amorphous 2:3:1 indium-gallium-zinc oxide, In atom (neighbours O at 2.13, 2.14, 2.14, 2.21 and 2.21 Å; H at 1.92 Å; nearest metal Ga at 3.17 Å; 1.92 Å from the defect) at interstitial H (charge -1; as H on metal; nearest metals In at 1.9 Å, In at 1.9 Å, In at 2.8 Å, Ga at 3.0 Å and Ga at 3.1 Å)
functional: HSE06 on r2SCAN geometries
remark: such values missed their lab check, which had only other elements; a learned potential made the glass; usually not the lowest form at this charge; includes a lasting rearrangement of the glass
¹¹⁵In quadrupole coupling C_Q (eQV_zz/h): 132 MHz
EFG tensor asymmetry: 0.44

amorphous indium gallium oxide with an atomic In:Ga ratio of 2:1, In atom (bonded to 5 O at 2.09 to 2.33 Å), pristine structure from quench run 4
functional: r2SCAN
remark: such values missed their lab check, which had only other elements; a learned potential made the glass
¹¹⁵In quadrupole coupling C_Q (eQV_zz/h): 391 MHz
EFG tensor asymmetry: 0.26

amorphous indium gallium oxide with an atomic In:Ga ratio of 1:1, In atom (bonded to 5 O; to 6 O without the defect; 3.77 Å from the defect) at an O vacancy with one H 3.3 Å away (charge -1; as H on metal; the missing O was bonded to 1 In and 2 Ga; the metals nearest to the vacant site are In at 1.5 Å, Ga at 1.7 Å, Ga at 2.7 Å, Ga at 3.5 Å and In at 3.7 Å)
functional: HSE06 on r2SCAN geometries
remark: such values missed their lab check, which had only other elements; a learned potential made the glass; metals trap two of the electrons, and in HSE06 such forms are almost never as stable as charge +1; the sign means little, as η is near 1
¹¹⁵In quadrupole coupling C_Q (eQV_zz/h): -243 MHz

amorphous indium zinc oxide with an atomic In:Zn ratio of 2:1, In atom (neighbours O at 2.05, 2.05, 2.12, 2.16 and 2.31 Å; nearest metal Zn at 2.89 Å; 2.26 Å from the defect) at an O vacancy (charge +2; the missing O was bonded to 3 In and 1 Zn; nearest metals In at 2.3 Å, Zn at 2.4 Å, In at 2.7 Å, In at 2.8 Å and In at 3.0 Å)
functional: HSE06 on r2SCAN geometries
remark: such values missed their lab check, which had only other elements; a learned potential made the glass; includes a lasting rearrangement of the glass
¹¹⁵In quadrupole coupling C_Q (eQV_zz/h): -268 MHz
EFG tensor asymmetry: 0.53